| compound | case | theory | remark | H_rel (298 K, separated reactants as zero) [kJ mol⁻¹] |
|---|---|---|---|---|
| reactant complex of the gas-phase reaction Al(CH3CH(CH3)O)(CH3)2 + SiH(OSiH3)3 → AlH(CH3CH(CH3)O)(CH3) + Si(CH3)(OSiH3)3 | singlet; second reactant: a molecular model of a hydride; surface modeled: silica | PW6B95-D3(BJ)//ωB97X-D3(BJ) | not checked against measurements | -100.5 |
| product complex of the gas-phase silylation Ti(N(CH3)2)2Cl2 + SiH4 → Ti(N(CH3)2)(SiH3)Cl2 + HN(CH3)2 | spin singlet | PBE0-D3(BJ)//ωB97X-D3(BJ) | not checked against measurements | 29.4 |